Within hybrid DFT (HSE06), Ge on Si's site next to Pt on Si's site in diamond cubic Si [Fd-3m] is found to have a binding energy (positive if they attract) (Fermi level at the valence band's top) of -0.01 eV, a binding energy (positive if they attract) (Fermi level at mid-gap) of -0.08 eV, a binding energy (positive if they attract) (Fermi level at the conduction band's bottom) of -0.14 eV and a binding energy (positive if they attract) (between neutral defects) of -0.08 eV.

The complex formed by Sc at the Hf position and Si at the Hf position in ordered Hf₀.₅Zr₀.₅O₂ [Pc] (alloy with ordered site occupancy) was studied in DFT (r2SCAN), where its binding energy (positive if they attract) (Sc_Hf(-1) + Si_Hf(+1) → Sc_Hf–Si_Hf(0)) equals 0.33 eV and its binding energy (positive if they attract) (Sc_Hf(-1) + Si_Hf(0) → Sc_Hf–Si_Hf(-1)) equals 0.13 eV.

Within hybrid DFT (HSE06), C on O's site next to Hf on In's site in bixbyite In2O3 [Ia-3] (remark: the host may rearrange around C_O–Hf_In(+5); C_O–Hf_In(+5) may not be converged; the host may rearrange around C_O(+4)) is found to have a binding energy (positive if they attract) (C_O(+4) + Hf_In(+1) → C_O–Hf_In(+5)) of -1.71 eV.

Within DFT (r2SCAN), the complex formed by Sn at the Hf position and an interstitial F atom in baddeleyite-type HfO₂ (remark: Sn_Hf–F_i can rearrange into a lower defect; the host may rearrange around F_i(0); F_i can rearrange into a lower defect) is found to have a binding energy (positive if they attract) (Sn_Hf(0) + F_i(0) → Sn_Hf–F_i(0)) of 0.01 eV.

The complex formed by C at the N position and a Ga vacancy defect in hexagonal GaN was studied in hybrid DFT (HSE06) (remark: C_N–v_Ga(+4) can rearrange into a lower defect; C_N–v_Ga can rearrange into a lower defect; the host may rearrange around C_N(+3)), where its binding energy (positive if they attract) (C_N(+3) + v_Ga(+1) → C_N–v_Ga(+4)) equals 6.10 eV.

Within hybrid DFT (HSE06), the complex formed by Ga at the Mg position and N at the O position in MgO [Fm3̄m] is found to have a binding energy (positive if they attract) (Ga_Mg(+1) + N_O(+1) → Ga_Mg–N_O(+2)) of -0.37 eV, a binding energy (positive if they attract) (Ga_Mg(+1) + N_O(0) → Ga_Mg–N_O(+1)) of 0.32 eV, a binding energy (positive if they attract) (Ga_Mg(+1) + N_O(-1) → Ga_Mg–N_O(0)) of 1.18 eV and a binding energy (positive if they attract) (Ga_Mg(-1) + N_O(-1) → Ga_Mg–N_O(-2)) of -0.12 eV.

Within hybrid DFT (HSE06), the complex formed by an O vacancy defect and an O vacancy defect in α-Al₂O₃ is found to have a binding energy (positive if they attract) (Fermi level at the valence band's top) of -0.67 eV, a binding energy (positive if they attract) (Fermi level at mid-gap) of 0.62 eV and a binding energy (positive if they attract) (between neutral defects) of 0.37 eV.

The complex formed by Si at the Ge position and an interstitial H atom in alpha-quartz GeO₂ [P3₁21] was studied in PBE0 (remark: the host may rearrange around Si_Ge–H_i(-1); the host may rearrange around H_i(-1)), where its binding energy (positive if they attract) (Si_Ge(0) + H_i(-1) → Si_Ge–H_i(-1)) equals 0.00 eV.

Within hybrid DFT (HSE06), the complex formed by Si at the Ga position and Si at the Ga position in InGaZnO₄ [P2/m] (alloy with ordered site occupancy) is found to have a binding energy (positive if they attract) (Fermi level at the valence band's top) of 0.09 eV, a binding energy (positive if they attract) (Fermi level at mid-gap) of 0.09 eV, a binding energy (positive if they attract) (Fermi level at the conduction band's bottom) of 0.09 eV and a binding energy (positive if they attract) (between neutral defects) of 0.09 eV.

Within hybrid DFT (HSE06), Mg on Zr's site next to a vacancy of O in monoclinic ZrO2 [P21/c] is found to have a binding energy (positive if they attract) (Mg_Zr(-2) + v_O(+2) → Mg_Zr–v_O(0)) of 1.54 eV, a binding energy (positive if they attract) (Mg_Zr(-2) + v_O(+1) → Mg_Zr–v_O(-1)) of 0.87 eV and a binding energy (positive if they attract) (Mg_Zr(-2) + v_O(0) → Mg_Zr–v_O(-2)) of 0.03 eV.

Within hybrid DFT (HSE06), As on Ga's site next to Se on As's site in zinc-blende GaAs [F-43m] is found to have a binding energy (positive if they attract) (As_Ga(0) + Se_As(+1) → As_Ga–Se_As(+1)) of 0.63 eV.

The complex formed by P at the Si position and an O vacancy defect in hafnon (HfSiO₄) was studied in hybrid DFT (HSE06), where its binding energy (positive if they attract) (P_Si(+1) + v_O(+2) → P_Si–v_O(+3)) equals -0.88 eV, its binding energy (positive if they attract) (P_Si(+1) + v_O(0) → P_Si–v_O(+1)) equals 1.09 eV, its binding energy (positive if they attract) (P_Si(-1) + v_O(0) → P_Si–v_O(-1)) equals 1.05 eV and its binding energy (positive if they attract) (P_Si(-1) + v_O(-2) → P_Si–v_O(-3)) equals 1.97 eV.